vanadium diantimonide(110) (I4/mcm) was studied in PBE, where its work function equals 4.57 eV.
Within r2SCAN, the (001) surface of NbRuB (Pmma) is found to have a work function of 4.83 eV.
Within r2SCAN, the (100) surface of ReIr (Pmma) is found to have a work function of 5.45 eV.
Within r2SCAN, La2Ru2Al(11-1) (C2/c) is found to have a work function of 2.96 eV.
Within r²SCAN+rVV10, LaAuAs2(310) (Pnma) is found to have a work function of 4.29 eV.
Within PBE, Li2BaGe(010) (Pmmn) is found to have a work function of 2.53 eV.
The (100) surface of rock-salt YP (Fm-3m) was studied in r²SCAN+rVV10, where its work function equals 4.11 eV.
Within r²SCAN+rVV10, Hf2Bi(001) (I4/mmm) is found to have a work function of 4.39 eV.
Within PBE, φ-AgIn2(211) is found to have a work function of 3.93 eV.
AcNiGe2(061) (Cmcm) (NM calculation) was studied in r2SCAN, where its work function equals 3.48 eV.